Within rev-vdW-DF2//r2SCAN+rVV10, the reaction O-Ti(C5Me5)(OMe)2* + O3 → O-Ti(OMe)2(C5Me5O3)* (oxidant's insertion; following O-H* + Ti(C5Me5)(OMe)3 → O-Ti(C5Me5)(OMe)2* + MeOH; the grafted Ti is bonded to one O of the surface) on α-cristobalite SiO2(101) terminated by 4.9 non-geminal single silanol groups per nm² (1.63 nm² surface cell) (remark: not checked against measurements) is found to have an adsorption energy before reaction (negative if bound) of -0.42 eV and a reaction energy (from the separated reactants to the product) of -0.74 eV.